pristine Nb(110), ordered monolayer of the amine C8H19N (R-NH2 → RNH2*, R = octyl), packing density 5.21 molecules/nm², 2 per supercell by rev-vdW-DF2 (remark: this kind of calculation missed its lab check; such changes were mostly too negative) → work function change upon coating -2.80 eV
pristine Au(111), ordered monolayer of the alcohol C10H5F17O (R-OH → RO* + ½ H2, R = 1H,1H,2H,2H-perfluorodecyl), packing density 2.29 molecules/nm², 1 per supercell by r²SCAN+rVV10 on rev-vdW-DF2 geometries (remark: this kind of calculation missed its lab check; such changes were mostly too negative; without the herringbone reconstruction) → work function change upon coating 0.46 eV
bare Ag(111), ordered monolayer of the phosphonic acid C2H7O3P (R-PO(OH)2 → RPO3H* + ½ H2, R = ethyl), 3.47 molecules per nm², 1 per cell by BEEF-vdW on rev-vdW-DF2 geometries (remark: this kind of calculation missed its lab check; such changes were mostly too negative) → work function change upon coating -0.34 eV
bare Ta(110), ordered monolayer of the thiol C11H22S (R-SH → RS* + ½ H2, R = undec-10-enyl), 5.21 molecules per nm², 2 per cell by optB88-vdW on rev-vdW-DF2 geometries (remark: this kind of calculation missed its lab check; such changes were mostly too negative; noisy by about 0.05 eV) → work function change upon coating -2.18 eV
H-terminated Si(110) (one H per surface Si atom), ordered monolayer of the alkene C12H7F17 (Si-H* + R-CH=CH2 → Si-CH2CH2R*, R = 1H,1H,2H,2H-perfluorodecyl), packing density 2.39 molecules/nm², 1 per supercell by r²SCAN+rVV10 on rev-vdW-DF2 geometries (remark: this kind of calculation missed its lab check; such changes were mostly too negative) → coating-induced vacuum level shift without band bending -0.22 eV
pristine Al(111), ordered monolayer of the carboxylic acid C7HF5O2 (R-COOH → RCOO* + ½ H2, R = pentafluorophenyl), packing density 2.9 molecules/nm², 1 per supercell by r²SCAN+rVV10 on rev-vdW-DF2 geometries (remark: this kind of calculation missed its lab check; such changes were mostly too negative; a thicker slab binds a little more weakly) → work function change upon coating -0.16 eV